[LAK on r2SCAN geometries] amorphous In2O3, O atom (bonded to 3 In; 3.98 Å from the defect) at interstitial H (charge +1; as a hydroxyl; nearest metals In at 2.7 Å, In at 2.7 Å, In at 2.8 Å, In at 3.1 Å and In at 3.3 Å) (remark: such values missed their lab check; a learned potential made the glass; includes a lasting rearrangement of the glass): ¹⁷O quadrupole coupling constant (C_Q) = 4.08 MHz
[r²SCAN] low-density a-InGaZnO₄ (ρ = 5.53 g/cm³), O atom (bonded to 2 In, 1 Ga and 1 Zn; to 1 In, 1 Ga and 1 Zn without the defect; 3.36 Å from the defect) at an O vacancy (charge 0; the missing O was bonded to 2 In and 1 Ga; nearest metals In at 1.5 Å, In at 2.0 Å, Ga at 2.9 Å, Ga at 3.2 Å and In at 3.2 Å) (remark: such values missed their lab check; a learned potential made the glass): ¹⁷O quadrupole coupling constant (C_Q) = 4.52 MHz, electric field gradient asymmetry parameter = 0.50
[harmonic transition-state theory on rev-vdW-DF2] reaction SiH2N(CH3)2* → N(CH3)2* + SiH2* on Si/Ti-terminated C54-TiSi2(131) (axes a < b < c) (remark: this method missed its lab check on barriers): log10 of the forward rate constant in s⁻¹ at 200 °C = 10.5, log10 of the forward rate constant in s⁻¹ at 300 °C = 11.0, log10 of the forward rate constant in s⁻¹ at 400 °C = 11.3, log10(k_rev/s⁻¹) at 300 °C, per site at unit coverages = 9.5
[r²SCAN] Pca2_1 ZrO₂:Ge with 3.12% Ge on the cation sublattice and 3.12% uncompensated O vacancies on the O sublattice, cell and ions relaxed to zero stress, single Zr₃₁GeO₆₂ SQS cell (remark: not checked against measurements): mean static relative permittivity at constant strain = 26.2, ε_∞ (mean) = 5.28, ε_a at fixed strain (static, long axis) = 21.6, clamped static relative permittivity along b = 28.5, polar-axis (c) static dielectric constant, strain-clamped = 28.6
[scalar-relativistic PBE0] neutral He atom interacting with a neutral Mn atom in vacuum, lowest electronic state found, relative to the separated-atom limit (remark: not checked against measurements): potential energy of interaction with the atoms 0.05 Å apart = 10024.9 eV, potential energy of interaction with the atoms 0.07 Å apart = 6344.9 eV, potential energy of interaction with the atoms 0.1 Å apart = 3754.8 eV, potential energy of interaction with the atoms 0.125 Å apart = 2648.8 eV, potential energy of interaction with the atoms 0.15 Å apart = 1965.3 eV, potential energy of interaction with the atoms 0.2 Å apart = 1178.9 eV
[r2SCAN+rVV10 with HSE06 band edges] greenockite (cadmium sulfide), Sn_S defect, dopant-favourable growth limit, (Δμ_Sn, Δμ_S) = (0, -1.57) eV with respect to the elements (remark: not checked against measurements): ΔE_f(q = +2) with the Fermi energy at the VBM = -0.03 eV, ΔE_f(q = +1) with the Fermi energy at the VBM = 1.17 eV, ΔE_f(q = 0) with the Fermi energy at the VBM = 2.50 eV, ΔE_f(q = -1) with the Fermi energy at the VBM = 4.37 eV, ΔE_f(q = -2) with the Fermi energy at the VBM = 6.81 eV
[PBEsol] β-Si3N4 in P63/m, P on Si's site, charge +1: distance between P and its 4 nearest N neighbours = 1.66 Å, force constant k of the P–N stretch (4 nearest N atoms) = 17.4 eV/Å²
[optB88-vdW//r2SCAN+rVV10] clean (0001) facet of Ru, reaction [C4H9S]* + CoCp(CO)2 → [C4H9S]Co(C5H5)(CO)* + CO (CoCp(CO)2 = dicarbonyl(cyclopentadienyl)cobalt) at a full inhibitor layer of butanethiol (bound by BuSH → C4H9S* + ½ H2; 5.7 per nm²), less one molecule per cell,, 1.57 nm² supercell (remark: not checked against measurements; from a constrained structure, not a true saddle; the top may be a constrained point on the way into the layer): transition-state energy relative to the separated reactants = 0.61 eV
[PBEsol] polar orthorhombic (Pca21) ZrO₂, (111) film, biaxial strain ε = +2%, uniform switching, spacer layer becoming polar and polar layer becoming spacer (remark: the same calculation in r2SCAN+rVV10 missed its lab check; another path to the same state is lower; real films switch at far lower fields): homogeneous-switching coercive field from the path's steepest slope, forward = 13.2 MV/cm, theoretical intrinsic coercivity from the steepest slope of the polarization-reversal path, backward = 13.3 MV/cm
[RPBE ΔSCF on r2SCAN+rVV10 geometries] bare, unpassivated (110) NiAl, Cl atom (bonded to B) of intact adsorbed BCl3, at a coverage of 1.08/nm² (remark: its lab check passed, but had no case like this): binding energy of the Cl 2p3/2 photoemission line (zero at the Fermi level, calibrated using one measured line) = 198.85 eV
[HSE06] oxygen vacancy in W(110)/amorphous Al₂O₃/W(110) capacitor stack, N = 8.8×10¹³ cm⁻², a-Al₂O₃ site coordinated to 3 Al, 7.2 Å from the electrode's outermost plane at interface 1 (remark: one site in one model; not checked against measurements): E_f(E_F,electrode) relative to molecular O₂ = 6.33 eV, scavenging energy for moving this site's O to an interstitial site inside the electrode (negative = favourable) = 7.04 eV
[rev-vdW-DF2] the reaction SiBr3I* → SiBr2I* + Br* on Si-terminated NbSi2(10-12) (remark: this method missed its lab check; only an estimate, as no saddle converged): E_a from the adsorbed reactant = 0.37 eV, E_TS − E(gas-phase reactant) = -0.33 eV
[r2SCAN with semicore states] amorphous InGaZnO_x (In/Ga/Zn molar ratio 2/1/2), In atom (bonded to 5 O at 2.04 to 2.26 Å), quenched, defect-free, sample ID 3 (remark: such values missed their lab check, which had only other elements; a learned potential made the glass): ¹¹⁵In NQCC (C_Q) = 336 MHz
[rev-vdW-DF2 on r2SCAN+rVV10 geometries] one Li atom on free-standing monolayer 1H-MoTe2 with O in place of one Te of the upper face (remark: not checked against measurements): crossing barrier from the upper face to the lower face, with the landed adatom as initial state = 2.82 eV, activation energy for passing through the sheet from below, starting from the landing site = 2.16 eV
[r2SCAN + a Boltzmann size-effect model] Au3In in Pmmn, (001) top surface, current along [100], single crystal with fully diffuse surfaces, with the a axis shorter than b (remark: not checked against measurements; its bulk resistivity comes from a calculation that missed its lab check): thin-film resistivity at 295 K and 5 nm thickness = 16.6 uOhm cm, thin-film resistivity at 295 K and 10 nm thickness = 13.0 uOhm cm, thin-film resistivity at 295 K and 20 nm thickness = 11.0 uOhm cm
[r2SCAN with HSE06 band edges + a hydrogenic model with r2SCAN's band mass] corundum-type gallium oxide, Naᵢ defect (remark: a lower state may be missing; the host's gap may be too narrow): E(0/+) - E_VBM = 4.62 eV, E_CBM - E(0/+) = 0.02 eV
[r2SCAN+rVV10] amorphous SiO₂ surface carrying 4.1 × 10¹⁴ OH/cm², band of the Si-O stretch of OH bonded to Si (mixed with the motion of the slab's own bonds; 2 modes per cell) at the reacting site after the step O-H* + Si(nPr)(OMe)3 → O-Si(nPr)(OMe)2* + MeOH, cell area 1.5 nm² (remark: one small patch, and a learned potential made the glass; the product may have lower forms; less sure, as it couples to atoms that were held): participation of the named motion in the band = 65 %
[r2SCAN+rVV10] uncovered (111) face of aluminum, S atom (bonded to H and C, and to Al of the surface) of intact adsorbed EtSH, at a coverage of 0.91/nm²: d_S-H = 1.35 Å, d_S-C = 1.84 Å, adsorbate–surface S–Al bond length = 2.61 Å, vertical offset Δz from the highest non-H atom of the pre-adsorption surface = 2.8 Å
[PBE0-D3(BJ) on r2SCAN+rVV10 geometries] fluorosilicate glass (SiOF) with 7% F (modelled as Si36F8O68), reaction Si-O + HCl → Si-Cl + H-O of one molecule with one Si-O bond, at one 1.63 Å bond picked for a low transition state, with the attacked Si bonded to 4 O, and the leaving O to 2 Si at an angle of 132° to the bond (remark: the glass is a bond-switching model; the highest of 2 saddles): calculated Γ-point band gap of the cell at the transition state = 7.73 eV
[r2SCAN + Landauer transport] NiSi (MnP-type) (011) twin GB with B interstitials, 1.51 solute atoms/nm² (remark: this method missed its lab check on pure metals' clean boundaries; may not be converged): RA_doped − RA_clean = 0.050 fΩ m², Sharvin-corrected specific resistance = 1.89 fΩ m², mean electron reflection probability = 51.6 %, area-normalized Landauer conductance = 0.2726 ×10¹⁵ S/m²
[optB88-vdW//rev-vdW-DF2] Ru(CH3C(CH2)C(CH2)CH2) adsorbed on Ru/Si-terminated CsCl-type RuSi(110) (remark: the same calculation in rev-vdW-DF2 missed its lab check): formation energy relative to Ru(s), CH₄(g) and H₂(g) = 5.61 eV
[PBEsol] Ta at the coincidence interface of Cu(111) with Si-terminated 3C-SiC(111), one solute atom per 0.72 nm², matched at 13:9 surface cells, rotated by 13.9°, SiC strained by -1.4% and -1.4% (remark: the same calculation in r2SCAN missed its lab check; an idealized interface, with no sites tried inside the SiC; the conductor would break within itself first; includes a transfer of charge that parted faces wouldn't have): Rice-Wang embrittlement energy per solute atom, signed negative for embrittlers and positive for cohesion enhancers, solute ending up on the SiC fracture surface = 1.38 eV
[transition-state theory with Eckart tunneling on PBE0-D3(BJ)//ωB97X-D3(BJ)] vapor-phase reaction of NiCl₂(TMEDA) with Si₂H₆ to form NiHCl(TMEDA) and SiH₃SiH₂Cl, tmeda: tetramethylethylenediamine (remark: not checked against measurements): log₁₀ of the rate coefficient in cm³ molecule⁻¹ s⁻¹ at 100 °C in the high-pressure limit = -25.6, log₁₀ of the rate coefficient in cm³ molecule⁻¹ s⁻¹ at 200 °C in the high-pressure limit = -23.5, log₁₀ of the rate coefficient in cm³ molecule⁻¹ s⁻¹ at 300 °C in the high-pressure limit = -22.0, log₁₀ of the rate coefficient in cm³ molecule⁻¹ s⁻¹ at 400 °C in the high-pressure limit = -21.0
[scalar-relativistic MP2] an isolated pair of neutral H and Re atoms, lowest electronic state found, head-on collision, by centre-of-mass energy (remark: not checked against measurements): apsis of the collision at 300 eV = 0.3703 Å, apsis of the collision at 1000 eV = 0.223 Å, apsis of the collision at 3000 eV = 0.1294 Å